DFT results

N₉Ta₇(010) surface [C2/m, #12], slab: large; RPBE; E_ad of H using RPBE: -0.23 eV
Ga₅O₁₂Tl₃ [P2₁, #4]; r²SCAN; density: 7.59 g/cm³; energy relative to the most stable decomposition products: 42 meV atom⁻¹; E_coh: 4.28 eV/atom
Al₃BN₄ [Cm, #8]; r2SCAN+rVV10; net spin moment: 0.00 Bohr magnetons per atom
AgLiTe₄Y₂(100) surface [P4̄, #81]; r2SCAN+rVV10 (remark: perhaps lowered by a distortion); specific surface energy: 0.54 J/m²
Al₄AuCu₆Ga₃O₁₄ [R3, #146]; r²SCAN; atomic volume: 10.5 A^3/atom
Al₂CaSe₄ [I4̄, #82]; r2SCAN+rVV10; atomic volume: 25.8 A^3/atom
PaRbSb₂ [R3̄m, #166]; HSE; calculated band gap: 1.41 eV
LiHgBO3 [P3]; r²SCAN; formation energy from the elements: -1.79 eV/atom